rutile niobium dioxide by r2SCAN -> least plasma energy over polarisations 3.07 eV, ratio of the second-greatest to the greatest of the three principal plasma energies 0.46, share of sunlight that a flat surface absorbs 56 %, transmittance of daylight through a film 10 nm thick 89 %, plasmonic quality −ε1/ε2 at 633 nm 0.28, reflectance at 633 nm 35 %
Mg$_{3}$TiWN$_{5}$ (space group Cm, #8) by r2SCAN -> least plasma energy over polarisations 0.46 eV, ratio of the second-greatest to the greatest of the three principal plasma energies 0.18, share of sunlight that a flat surface absorbs 66 %, transmittance of daylight through a film 10 nm thick 66 %, plasmonic quality −ε1/ε2 at 633 nm 0.00, reflectance at 633 nm 23 %
LaZrN$_{2}$ (space group Fd$\bar{3}$m, #227) by r2SCAN -> least plasma energy over polarisations 4.67 eV, ratio of the second-greatest to the greatest of the three principal plasma energies 1, share of sunlight that a flat surface absorbs 42 %, transmittance of daylight through a film 10 nm thick 86 %, plasmonic quality −ε1/ε2 at 633 nm 1.20, reflectance at 633 nm 51 %
Cu$_{3}$NiSiS$_{5}$ (space group P1, #1), wavelength: 555, thickness: 200 by r2SCAN -> least plasma energy over polarisations 0.75 eV, ratio of the second-greatest to the greatest of the three principal plasma energies 0.82, reflectance at 555 nm 10 %, plasmonic quality −ε1/ε2 at 555 nm 0.00, lightness L* 40, redness a* 7
CaLaO$_{2}$ (space group R$\bar{3}$m, #166) by r2SCAN -> least plasma energy over polarisations 2.37 eV, ratio of the second-greatest to the greatest of the three principal plasma energies 1, share of sunlight that a flat surface absorbs 51 %, transmittance of daylight through a film 10 nm thick 76 %, plasmonic quality −ε1/ε2 at 633 nm 0.41, reflectance at 633 nm 56 %
CuZnSe$_{2}$ (space group R3m, #160) by r2SCAN -> least plasma energy over polarisations 1.54 eV, ratio of the second-greatest to the greatest of the three principal plasma energies 1, share of sunlight that a flat surface absorbs 58 %, transmittance of daylight through a film 10 nm thick 91 %, plasmonic quality −ε1/ε2 at 633 nm 0.42, reflectance at 633 nm 27 %
Sr$_{4}$La$_{5}$C$_{18}$ (space group P4/mmm, #123) by r2SCAN -> least plasma energy over polarisations 3.19 eV, ratio of the second-greatest to the greatest of the three principal plasma energies 0.69, share of sunlight that a flat surface absorbs 45 %, transmittance of daylight through a film 10 nm thick 91 %, plasmonic quality −ε1/ε2 at 633 nm 1.18, reflectance at 633 nm 45 %
Cu$_{24}$MgAl$_{7}$S$_{32}$ (space group Cmm2, #35) by r2SCAN -> least plasma energy over polarisations 2.32 eV, ratio of the second-greatest to the greatest of the three principal plasma energies 0.81, share of sunlight that a flat surface absorbs 49 %, transmittance of daylight through a film 200 nm thick 25 %, plasmonic quality −ε1/ε2 at 555 nm 0.00, reflectance at 555 nm 3 %
RbBa3O2 (space group Cmcm) by r2SCAN -> least plasma energy over polarisations 1.88 eV, ratio of the second-greatest to the greatest of the three principal plasma energies 0.95, share of sunlight that a flat surface absorbs 48 %, transmittance of daylight through a film 10 nm thick 95 %, plasmonic quality −ε1/ε2 at 633 nm 1.37, reflectance at 633 nm 50 %
K$_{6}$AlO$_{3}$ (space group P$\bar{1}$, #2), wavelength: 633, thickness: 10 by r2SCAN -> least plasma energy over polarisations 1.67 eV, ratio of the second-greatest to the greatest of the three principal plasma energies 0.72, reflectance at 633 nm 59 %, plasmonic quality −ε1/ε2 at 633 nm 1.58, lightness L* 69, redness a* 9
ZrAl$_{3}$C$_{3}$ (space group P6$_{3}$/mmc, #194) by r2SCAN -> least plasma energy over polarisations 0.94 eV, ratio of the second-greatest to the greatest of the three principal plasma energies 1, share of sunlight that a flat surface absorbs 57 %, transmittance of daylight through a film 200 nm thick 4 %, plasmonic quality −ε1/ε2 at 555 nm 0.00, reflectance at 555 nm 26 %
Sr$_{3}$LaGe$_{4}$O$_{12}$ (space group Im$\bar{3}$m, #229) by r²SCAN+rVV10 -> least plasma energy over polarisations 3.43 eV, ratio of the second-greatest to the greatest of the three principal plasma energies 1, share of sunlight that a flat surface absorbs 61 %, transmittance of daylight through a film 10 nm thick 98 %, plasmonic quality −ε1/ε2 at 633 nm 0.00, reflectance at 633 nm 0.00 %